TaPt4Zn3 [P4/mmm], neutral Pt-on-Zn antisite (site 2 of 2), 32-atom cell, from the pure elements
functional: HSE06
remark: doubtful: it includes the strain energy of another functional's geometry
energy of formation: 1.2 eV

rhombohedral Ni-Cu-Al compound Ni2CuAl5 [No. 160], (11-20) surface plane, thickness t = 5.6 Å
functional: HSE03
remark: doubtful
DOS within ~0.2 eV of EF: 0.370 states/eV per atom

BaSnZnSb2 [Cc]
functional: r2SCAN+SOC
DOS within ~0.4 eV of EF: 0.120 states/eV per atom

tetragonal zirconium zinc selenide (Zr3Zn4Se) [No. 140]
functional: HSE06
DOS within ~0.4 eV of EF: 0.416 states/eV per atom

Ni2P2O7 [C2/m], (110) surface, 14.9 Å film
functional: PBEsol
remark: not the ground state
largest on-site spin moment: 1.632 μ_B

orthorhombic ordered CdS0.75Se0.25 [No. 31], (010) surface plane, thickness t = 14.4 Å
functional: HISS
ionization potential: 6.7 eV

CsAu2P [Cmcm], (010) surface, 14.4 Å film
functional: BLYP
E_vac − E_CBM: 1.6 eV

orthorhombic gallium aluminum arsenide (GaAl2As3) [No. 36], (110) surface plane, thickness t = 12.0 Å
functional: HSE06
average nearest-neighbor distance: 2.433 Å
film thickness measured between the outermost atomic centers: 10.42 Å
minimum atomic pair distance r_min: 2.400 Å